First-principles data

Calculations on the S–vacancy complex in Co (P6$_3$/mmc) (ferromagnetic, S next to 12 Co, including the vacancy's formation, S taken from H2S with release of H2) with RPBE (remark: not checked against measurements) yield an E$_{sol}$ (no ZPE) of 1.11 eV and an E$_{sol}$ (with ZPE) of 1.00 eV.
Calculations on a silicon-for-boron substitution in TaB$_2$ (P6/mmm) with PBEsol on r2SCAN geometries (remark: not checked against measurements) yield a defect formation energy of dissolved Si, chemical potentials fixed by bulk Si and bulk B of 3.59 eV.
Calculations on Au_i in amorphous Hf$_{41}$Si$_{11}$N$_{48}$ (relaxed from the largest voids, mean over sites) with r²SCAN (remark: not checked against measurements; a learned potential made the glass) yield an E$_{sol}$ vs. bulk Au of -0.02 eV.
With optB86b-vdW on r2SCAN geometries, we obtain for a germanium-for-aluminum substitution in Ni$_2$Al$_3$ (P-3m1) (the lowest of the inequivalent sites) (remark: not checked against measurements) a defect formation energy of dissolved Ge, chemical potentials fixed by bulk Ge and bulk Al of 0.43 eV.
With optB86b-vdW on r2SCAN geometries, we obtain for tungsten at an interstitial site in Nb$_2$N (P-31m) (remark: not checked against measurements) an E$_{sol}$(W) vs. bulk W of 6.46 eV.
With DD-PBE0 on r2SCAN geometries, we obtain for Co_i in amorphous Y$_2$O$_3$ (charge +3, Fermi level at mid-gap, mean over cells' lowest sites) (remark: not checked against measurements; a learned potential made the glass; the glass settled further in some cells) an E$_{sol}$ vs. isolated Co atom of -2.51 eV.
Calculations on an iron-for-silicon substitution in MoSi$_2$ (I4/mmm) with optB86b-vdW on r2SCAN geometries (remark: not checked against measurements; may not be converged with the cell's size) yield a defect formation energy of dissolved Fe, chemical potentials fixed by bulk Fe and bulk Si of 2.00 eV.
Calculations on an yttrium-for-silicon substitution in Pd$_2$Si (P-62m) (the lowest of the inequivalent sites, rich limits set by the pure elements or spontaneous vacancies, ignoring other compounds) with optB86b-vdW on r2SCAN geometries (remark: not checked against measurements) yield a solution energy of Y under Pd-rich conditions, relative to bulk Y of -1.85 eV and a solution energy of Y under Si-rich conditions, relative to bulk Y of 0.17 eV.
With r²SCAN, we obtain for a zinc-for-tantalum substitution in TaN (P-6m2) (remark: not checked against measurements) a defect formation energy of dissolved Zn, chemical potentials fixed by bulk Zn and bulk Ta of 4.25 eV.
With r²SCAN, we obtain for Na_i in amorphous Ta$_{36}$Si$_{14}$N$_{50}$ (relaxed from the largest voids, mean over sites) (remark: not checked against measurements; a learned potential made the glass; the glass settled further at some sites; an estimate, as the glass settled further at some sites) an E$_{sol}$ vs. bulk Na of -0.17 eV.
Calculations on one HF molecule in vitreous As$_2$Se$_3$ (at one cell's lowest site, centred 2.72 Å from the nearest atom of the undisturbed glass, closest contact H to Se 2.17 Å) with r2SCAN on r2SCAN+rVV10 geometries (remark: not checked against measurements; a learned potential made the glass) yield a solution energy E$_{sol}$ (gas-phase reference, negative = bound) of -0.36 eV.
With r²SCAN, we obtain for a single Mo interstitial in densified amorphous SiO$_2$ (charge +2, Fermi level at mid-gap, mean over cells' lowest sites) (remark: not checked against measurements; the glass is a bond-switching model) an E$_{sol}$ vs. bulk Mo of 4.63 eV and an E$_{sol}$ vs. isolated Mo atom of -0.98 eV.
With optB86b-vdW on r2SCAN geometries, we obtain for a substitutional bismuth atom in Os (P6$_3$/mmc) (remark: not checked against measurements) an E$_{sol}$(Bi) vs. bulk Bi of 4.18 eV.
With HSE06 on r2SCAN geometries, we obtain for Sr_i in amorphous Si$_2$N$_2$O (charge 0, mean over cells' lowest sites) (remark: not checked against measurements; a learned potential made the glass; the guest binds to a flaw of the glass in some cells; the glass settled further in some cells) an E$_{sol}$ vs. isolated Sr atom of -3.25 eV.
Calculations on Os on Hf's site in HfN (Fm-3m) (rich limits set by the pure elements or spontaneous vacancies, ignoring other compounds) with RPBE on r2SCAN geometries (remark: not checked against measurements) yield a solution energy of Os under Hf-rich conditions, relative to bulk Os of 4.78 eV and a solution energy of Os under N-rich conditions, relative to bulk Os of 4.02 eV.
Calculations on an antimony-for-aluminum substitution in RhAl (Pm-3m) with PBEsol on r2SCAN geometries (remark: not checked against measurements) yield a defect formation energy of dissolved Sb, chemical potentials fixed by bulk Sb and bulk Al of 3.08 eV.
With r²SCAN, we obtain for a hafnium-for-titanium substitution in TiSi (Pnma) (remark: not checked against measurements) a defect formation energy of dissolved Hf, chemical potentials fixed by bulk Hf and bulk Ti of 0.07 eV.
With PBEsol on r2SCAN geometries, we obtain for Zn_i in amorphous Ru$_{50}$Ti$_{50}$ (relaxed from the largest voids, mean over sites) (remark: not checked against measurements; a learned potential made the glass) an E$_{sol}$ vs. bulk Zn of 0.13 eV.
Calculations on Pd on Si's site in CoSi2 (Fm-3m) (rich limits set by the pure elements or spontaneous vacancies, ignoring other compounds) with RPBE on r2SCAN geometries (remark: not checked against measurements) yield a solution energy of Pd under Co-rich conditions, relative to bulk Pd of 0.54 eV and a solution energy of Pd under Si-rich conditions, relative to bulk Pd of 1.16 eV.
With HSE06 on r2SCAN geometries, we obtain for Ag_i in amorphous Ta$_2$O$_5$ (charge -1, Fermi level at mid-gap, mean over cells' lowest sites) (remark: not checked against measurements; a learned potential made the glass; the glass settled further in some cells; charge or spin leaves the guest in some cells) an E$_{sol}$ vs. isolated Ag atom of 1.57 eV.
Calculations on the V_N–H complex in TiTaN$_2$ (I4$_1$/amd) (H next to 3 Ti and 3 Ta, including the vacancy's formation, H taken from H2 gas, removed N referred to the pure element) with PBEsol on rescaled r2SCAN geometries (remark: not checked against measurements; the real crystal is probably full of vacancies, unlike this ideal one) yield an E$_{sol}$ (no ZPE) of 2.17 eV and a zero-point-corrected dissolution energy (zero-point term from r²SCAN) of 2.23 eV.
With r2SCAN+rVV10 on r2SCAN geometries, we obtain for an extra Co atom in amorphous ZrO2 (charge +3, Fermi level at mid-gap, mean over cells' lowest sites) (remark: not checked against measurements; a learned potential made the glass) an E$_{sol}$ vs. bulk Co of 0.45 eV and an E$_{sol}$ vs. isolated Co atom of -4.44 eV.
Calculations on the Br–vacancy complex in W (Pm-3n) (the lowest of the inequivalent W sites, Br next to 10 W, including the vacancy's formation, Br taken from HBr with release of H2) with RPBE on rescaled r2SCAN geometries (remark: not checked against measurements) yield an E$_{sol}$ (no ZPE) of 5.64 eV and a zero-point-corrected dissolution energy (zero-point term from r²SCAN) of 5.65 eV.
With RPBE on r2SCAN geometries, we obtain for a hafnium-for-titanium substitution in Ti$_5$Si$_3$ (P6$_3$/mcm) (the lowest of the inequivalent sites, rich limits set by the pure elements or spontaneous vacancies, ignoring other compounds) (remark: not checked against measurements) a solution energy of Hf under Ti-rich conditions, relative to bulk Hf of -0.07 eV and a solution energy of Hf under Si-rich conditions, relative to bulk Hf of -1.27 eV.
Calculations on In on C's site in Mo2C (Pbcn) (rich limits set by the pure elements or spontaneous vacancies, ignoring other compounds) with r²SCAN (remark: not checked against measurements) yield a solution energy of In under Mo-rich conditions, relative to bulk In of 7.17 eV and a solution energy of In under C-rich conditions, relative to bulk In of 7.67 eV.
Calculations on one N2 molecule in amorphous Ga2O3 (at one cell's lowest site, centred 2.19 Å from the nearest atom of the undisturbed glass, closest contact N to O 2.51 Å) with r2SCAN on r2SCAN+rVV10 geometries (remark: not checked against measurements; a learned potential made the glass; bonds of the glass change) yield a solution energy E$_{sol}$ (gas-phase reference, negative = bound) of 1.33 eV.
With RPBE on r2SCAN geometries, we obtain for a hafnium-for-silicon substitution in Mo$_3$Si (Pm-3n) (remark: not checked against measurements) a defect formation energy of dissolved Hf, chemical potentials fixed by bulk Hf and bulk Si of 2.13 eV.
With PBEsol on r2SCAN geometries, we obtain for Ni_i in amorphous AlN (charge +3, Fermi level at mid-gap, mean over cells' lowest sites) (remark: not checked against measurements; a learned potential made the glass; charge or spin leaves the guest in some cells) an E$_{sol}$ vs. bulk Ni of 3.87 eV and an E$_{sol}$ vs. isolated Ni atom of -1.59 eV.
Calculations on Mo_i in amorphous ZrO$_2$ (charge +3, Fermi level at mid-gap, mean over cells' lowest sites) with PBEsol on r2SCAN geometries (remark: not checked against measurements; a learned potential made the glass) yield an E$_{sol}$ vs. bulk Mo of 0.18 eV and an E$_{sol}$ vs. isolated Mo atom of -6.94 eV.
Calculations on Mn_i in a-SiN:H ([H] = 20 at.%) (charge +1, Fermi level at mid-gap, mean over cells' lowest sites) with r2SCAN+rVV10 on r2SCAN geometries (remark: not checked against measurements; the glass is a bond-switching model; charge or spin leaves the guest in some cells; the guest binds to a flaw of the glass in some cells) yield an E$_{sol}$ vs. bulk Mn of 1.19 eV and an E$_{sol}$ vs. isolated Mn atom of -2.27 eV.
Calculations on a platinum-for-nickel substitution in Ni$_2$Si (Pnma) (the lowest of the inequivalent sites, rich limits set by the pure elements or spontaneous vacancies, ignoring other compounds) with optB86b-vdW on r2SCAN geometries (remark: not checked against measurements) yield a solution energy of Pt under Ni-rich conditions, relative to bulk Pt of 0.13 eV and a solution energy of Pt under Si-rich conditions, relative to bulk Pt of -0.68 eV.
With r²SCAN, we obtain for W on Au's site in AuAl2 (Fm-3m) (rich limits set by the pure elements or spontaneous vacancies, ignoring other compounds) (remark: not checked against measurements) a solution energy of W under Au-rich conditions, relative to bulk W of 3.80 eV and a solution energy of W under Al-rich conditions, relative to bulk W of 2.35 eV.